- F at the Σ5 (310)[001] symmetric tilt grain boundary in fcc Au, most stable site, one solute atom per 0.54 nm²: r²SCAN closest F-Au separation at the solute atom 2.24 angstrom, q$_{Bader}$ of the F solute -0.69 e, fluorine solute atomic volume from Voronoi analysis 17.0 Å^3